Simulation summary

| Crystal | Functional | Valley splitting of the valence edge in r2SCAN [meV] |
|---|---|---|
| vacancy-ordered double perovskite rubidium hexabromoplatinate(IV) | r2SCAN with spin-orbit coupling | 0.000 |